r²SCAN+rVV10 gives K2BaHgAs2 (space group Pmc21) an optical absorption per unit volume of a small spherical particle in water between 400 and 700 nm of 13 μm²/μm³ and an optical absorption per unit volume of a small spherical particle in water between 700 and 1350 nm of 2.2 μm²/μm³.
DFT (r2SCAN) gives orthorhombic Ir2Zr2Mg (space group Immm) an optical absorption per unit volume of a small spherical particle in water between 400 and 700 nm of 13 μm²/μm³ and an optical absorption per unit volume of a small spherical particle in water between 700 and 1350 nm of 5.8 μm²/μm³.
DFT (r2SCAN) predicts that orthorhombic In2Pd3P (space group Cmcm) has an optical absorption per unit volume of a small spherical particle in water between 400 and 700 nm of 19 μm²/μm³ and an optical absorption per unit volume of a small spherical particle in water between 700 and 1350 nm of 6.3 μm²/μm³.
DFT (r2SCAN) gives cubic SnAlGa (space group F-43m) an optical absorption per unit volume of a small spherical particle in water between 400 and 700 nm of 13 μm²/μm³ and an optical absorption per unit volume of a small spherical particle in water between 700 and 1350 nm of 1.1 μm²/μm³.
DFT (r2SCAN) predicts that monoclinic Sc6AsN2S3 (space group C2/m) has an optical absorption per unit volume of a small spherical particle in water between 400 and 700 nm of 15 μm²/μm³ and an optical absorption per unit volume of a small spherical particle in water between 700 and 1350 nm of 15 μm²/μm³.
DFT (r2SCAN) predicts that hexagonal BiHf4SbAs2 (space group P-6m2) has an optical absorption per unit volume of a small spherical particle in water between 400 and 700 nm of 12 μm²/μm³ and an optical absorption per unit volume of a small spherical particle in water between 700 and 1350 nm of 6.0 μm²/μm³.
DFT (r2SCAN) gives Ba2Ag3Zn4Al (space group P-4m2) an optical absorption per unit volume of a small spherical particle in water between 400 and 700 nm of 24 μm²/μm³ and an optical absorption per unit volume of a small spherical particle in water between 700 and 1350 nm of 4.0 μm²/μm³.
DFT (r2SCAN) gives orthorhombic InNi2Y2 (space group Cmmm) an optical absorption per unit volume of a small spherical particle in water between 400 and 700 nm of 19 μm²/μm³ and an optical absorption per unit volume of a small spherical particle in water between 700 and 1350 nm of 6.1 μm²/μm³.